Computed values

Compound & Space group & System & Functional & Remark & Result \\
\hline
Br & Cmce & - & LDA & doubtful & hole conductivity effective mass (directional harmonic mean) 1.492 m₀ \\
B7NP6 & I-4m2 & +3% (001) biaxial strain, out-of-plane dimension fixed & r2SCAN-L & - & hole conductivity effective mass (directional harmonic mean) 0.322 m₀ \\
NaLiRaSnTe4 & I-4 & - & mBJ & - & hole conductivity effective mass (directional harmonic mean) 1.104 m₀ \\
magnesium boride (MgB4) & Pnma & biaxially strained by +2.4% in the (001) plane & PBEsol & doubtful: the gap is so narrow that the bands may be inverted & hole conductivity effective mass (directional harmonic mean) 0.174 m₀ \\
sodium silver aluminum fluoride (NaAg2AlF6) & Fm-3m & - & LDA & doubtful & hole conductivity effective mass (directional harmonic mean) 3.550 m₀ \\
C9H3Cl2NO2S & C2/c & 4.5 GPa & HSE06+D3 & doubtful & hole conductivity effective mass (directional harmonic mean) 3.559 m₀ \\
W3SSe5 & Cm & - & r2SCAN+D3(BJ) & - & hole conductivity effective mass (directional harmonic mean) 0.792 m₀ \\
Sn4H8N2S2 & C2/c & - & optB88-vdW & - & hole conductivity effective mass (directional harmonic mean) 2.720 m₀ \\
scandium gallium bromide (ScGaBr6) & Fm-3m & keeping the YGaBr6 lattice & LAK & doubtful & hole conductivity effective mass (directional harmonic mean) 1.219 m₀ \\
Pb3Ge5Se2Te6 & Cm & uniaxial [100] strain of +0.5% & LAK & doubtful & hole conductivity effective mass (directional harmonic mean) 0.296 m₀ \\
ordered Na0.5Li0.5In0.5Ga0.5S2 & C2 & - & r2SCAN & doubtful & hole conductivity effective mass (directional harmonic mean) 7.277 m₀ \\
alpha-cristobalite GeO2 & P41212 & +3.6% shear strain between [100] and [001] & PBEsol & - & hole conductivity effective mass (directional harmonic mean) 2.711 m₀; ΔE vs. the undeformed cell 2.621 meV per atom; shear stress 1.569 GPa \\
ZrSnSi2O8 & I-4 & biaxially strained by +1.5% in the (001) plane & MS-B86bl & doubtful & hole conductivity effective mass (directional harmonic mean) 1.639 m₀ \\
C2N4O4S3 & C2/c & - & LDA & - & hole conductivity effective mass (directional harmonic mean) 2.230 m₀ \\
Sn2Cd2S3Se & Pmm2 & - & PBEsol & - & hole conductivity effective mass (directional harmonic mean) 0.714 m₀; 50th-percentile optical transition energy 3.807 eV \\
LaLuAl2O6 & R32 & - & PBEsol & - & hole conductivity effective mass (directional harmonic mean) 0.943 m₀ \\
CFN & Pmmn & - & rev-vdW-DF2 & doubtful & hole conductivity effective mass (directional harmonic mean) 2.478 m₀ \\
rubidium palladium sulfide (Rb2PdS2) & Cmc21 & - & OFR2 & doubtful & hole conductivity effective mass (directional harmonic mean) 1.549 m₀ \\
barium aluminum tin oxide (BaAl2Sn2O8) & P-3 & - & r2SCAN & doubtful & hole conductivity effective mass (directional harmonic mean) 7.342 m₀ \\
tetragonal Zn2TiO4 & - & biaxially strained by -1.5% in the (001) plane & PBEsol & doubtful & hole conductivity effective mass (directional harmonic mean) 1.599 m₀ \\
K2SrSb2O7 & I4/mmm & - & PBEsol & - & hole conductivity effective mass (directional harmonic mean) 2.084 m₀; Hill-averaged shear modulus G_H 54.51 GPa; Young's modulus (Voigt–Reuss–Hill average) 137.1 GPa; elastic constant C11 241.5 GPa; elastic constant C12 43.47 GPa \\
strontium vanadium oxide (SrV3O8) & P21/m & - & PBEsol & doubtful: the gap is so narrow that the bands may be inverted & hole conductivity effective mass (directional harmonic mean) 1.159 m₀ \\
HfTiFe3P2 & R3m & - & LDA & - & hole conductivity effective mass (directional harmonic mean) 0.526 m₀ \\
Bi2TaSbO8 & P2/c & - & r2SCAN & - & hole conductivity effective mass (directional harmonic mean) 0.950 m₀ \\
KHCl2 & R-3m & - & r2SCAN & doubtful & hole conductivity effective mass (directional harmonic mean) 2.032 m₀ \\
Ga2AlB2N5 & Imm2 & - & r2SCAN & doubtful & hole conductivity effective mass (directional harmonic mean) 0.794 m₀ \\
Na2PuCl6 & C2/m & - & HSE06 & doubtful & hole conductivity effective mass (directional harmonic mean) 2.069 m₀ \\
C4H5BrAtN3 & P-1 & - & rVV10 & doubtful & hole conductivity effective mass (directional harmonic mean) 3.622 m₀ \\
ordered Ge3Sn0.5Si1.5C3 & Pm & biaxially strained by +2% in the (001) plane & rSCAN & - & hole conductivity effective mass (directional harmonic mean) 0.395 m₀ \\
ordered Mg0.4Zn0.6S0.2Se0.8 & R3m & - & PBEsol & - & hole conductivity effective mass (directional harmonic mean) 0.354 m₀ \\
Ba2La2ZnW2O12 & R-3 & - & r2SCAN & - & hole conductivity effective mass (directional harmonic mean) 2.692 m₀ \\
NaB6C & Amm2 & biaxially strained by +2% in the (001) plane & PBEsol & doubtful & hole conductivity effective mass (directional harmonic mean) 0.606 m₀ \\